First-principles data

| Compound | Space group | Method | Theoretical density [g/cm³] | Signed distance to the hull of all other phases (positive above) [meV atom⁻¹] | Cohesive energy [eV per atom] | N(EF) [per eV per atom] |
|---|---|---|---|---|---|---|
| TcFe₆Ge | Cmmm, #65 | DFT-r2SCAN | 8.45 | 119 | 4.71 | 0.72 |